MgHg2S3 [Imm2], (010) surface, 6.1 Å film / PET-MAD-S 1.6 (machine-learned potential) / surface energy: 0.3 J/m2
Ta8Ru [I4/mmm], (110) facet, 13.8 Å film / rev-vdW-DF2 (remark: doubtful: it includes the strain energy of another functional's geometry) / surface energy: 2.8 J/m2
RhAg2Zn5 [I4/mmm], (100) facet, 5.9 Å film / PET-MAD-S 1.6 (machine-learned potential) / surface energy: 1.2 J/m2
Ni5Al [P-62m], (10-10) facet, 14.9 Å film / HSE06 (remark: doubtful: it includes the strain energy of another functional's geometry) / surface energy: 1.7 J/m2
Au2Ag8Zn [C2/m], (001) facet, 12.3 Å film / GAM (remark: doubtful: it includes the strain energy of another functional's geometry) / surface energy: 0.8 J/m2
Sr2Si [Pnma], (110) surface, 6.4 Å film / PET-OMAD-S (machine-learned potential) / surface energy: 0.4 J/m2
PdBiSe [P213], (001) facet, 6.4 Å film / r2SCAN+SOC (remark: doubtful: it includes the strain energy of another functional's geometry) / surface energy: 0.4 J/m2
Sc2Ti2Ge2N [I4/mmm], (100) facet, 4.0 Å film / PET-MAD-S 1.6 (machine-learned potential) / surface energy: 1.7 J/m2
InSn [P-6m2], (11-20) surface, 9.7 Å film / LDA (remark: doubtful: it includes the strain energy of another functional's geometry) / surface energy: 0.6 J/m2
Ni2H [P-3m1], (10-11) surface, 9.6 Å film / HSE06 (remark: doubtful: it includes the strain energy of another functional's geometry) / surface energy: 0.0 J/m2
FrNa2AsS4 [I-42m], (100) facet, 10.8 Å film / r2SCAN / surface energy: 0.3 J/m2
K2CuNbSe4 [Fddd], (010) facet, 6.7 Å film / PBEsol / surface energy: 0.2 J/m2
Ca2Pb [Pnma], (100) surface, 7.4 Å film / HSEsol (remark: doubtful: it includes the strain energy of another functional's geometry) / surface energy: 0.7 J/m2
Hf5MnFe4 [P4/mmm], (110) surface, 6.6 Å film / MACE-MPA-0 (machine-learned potential) / surface energy: 2.0 J/m2
AgCuAl2Se4 [I-42m], (100) facet, 14.0 Å film / PBEsol / surface energy: 0.9 J/m2
RbSrCl3 [Pnma], (001) facet, 7.6 Å film / rev-vdW-DF2 (remark: doubtful: it includes the strain energy of another functional's geometry) / surface energy: 0.3 J/m2
aluminium [R-3m], (10-10) facet, 10.7 Å film / MEAM (force field) / surface energy: 0.7 J/m2; vs lab value: Al (phase not stated): mean surface energy = 1.08 J/m² (at melting point)
lanthanum orthoniobate [P2/c], (010) facet, 17.0 Å film / PBEsol / surface energy: 1.1 J/m2
Ti3MoC3 [Cmcm], (001) surface, 8.6 Å film / LDA (remark: doubtful: it includes the strain energy of another functional's geometry) / surface energy: 2.2 J/m2
Hf2Mo2C3 [C2/m], (110) facet, 9.0 Å film / r2SCAN+rVV10 / surface energy: 3.3 J/m2
RhIr2Te6 [C2/m], (110) facet, 7.9 Å film / HISS (remark: doubtful: it includes the strain energy of another functional's geometry) / surface energy: 1.2 J/m2
Ni3P [Cmcm], (001) surface, 6.6 Å film / PET-OMat-S (machine-learned potential) / surface energy: 1.9 J/m2
ScHfN2 [P4/mmm], (110) facet, 9.0 Å film / PBEsol / surface energy: 1.6 J/m2
TaNi4Ga [C2/m], (010) facet, 7.8 Å film / r2SCAN / surface energy: 2.6 J/m2
NiAu4Cu5 [P4/mmm], (110) facet, 8.2 Å film / EAM (force field) / surface energy: 1.4 J/m2
ZrWGe [Pnma], (001) facet, 12.4 Å film / HSE06 (remark: doubtful: it includes the strain energy of another functional's geometry) / surface energy: 2.5 J/m2
Sr4Bi2O [I4mm], (100) facet, 12.4 Å film / PBEsol / surface energy: 0.7 J/m2
W2IrRh [P4/mmm], (110) facet, 3.9 Å film / r2SCAN / surface energy: 3.3 J/m2
Na3Ca2BiO6 [Fddd], (001) facet, 5.0 Å film / HSE06 / surface energy: 1.0 J/m2
CsBeF3 [P212121], (001) facet, 12.9 Å film / LDA (remark: doubtful: it includes the strain energy of another functional's geometry) / surface energy: 0.2 J/m2
CdInSbS [R3m], (11-20) facet, 4.4 Å film / LDA (remark: doubtful: it includes the strain energy of another functional's geometry) / surface energy: 0.4 J/m2
IrCuB [Fdd2], (010) facet, 9.9 Å film / PET-MAD-S 1.6 (machine-learned potential) / surface energy: 2.1 J/m2